Calculated properties

Within revPBE, ZrHfSi2 in Pmmm is found to have a density of states within about 0.2 eV of the Fermi energy of 0.460 states/eV per atom and a mean Fermi velocity ⟨v_F⟩ of 4.169 10⁵ m/s.

Within GGA-PBE, Hf5C2N3 in R-3m (+2.4% biaxial strain in the (0001) plane) is found to have a density of states within about 0.2 eV of the Fermi energy of 0.233 states/eV per atom and an average in-plane stress (tensile positive) of 12.02 GPa.

Within r²SCAN+rVV10, CdSnTe2 in P4mm is found to have a density of states within about 0.2 eV of the Fermi energy of 0.273 states/eV per atom and a mean Fermi velocity ⟨v_F⟩ of 5.318 10⁵ m/s.

NiAs-type PtSb in P63/mmc was studied in GGA-PBE, where its density of states within about 0.2 eV of the Fermi energy equals 0.485 states/eV per atom, its mean Fermi velocity ⟨v_F⟩ equals 7.584 10⁵ m/s, its Drude ħω_p (rms average over x, y and z) equals 6.434 eV, its ω_p (basal plane) equals 6.511 eV, its ħω_p,c equals 6.276 eV and its directionally averaged resistivity–mean free path product equals 10.40 10⁻¹⁶ Ω m².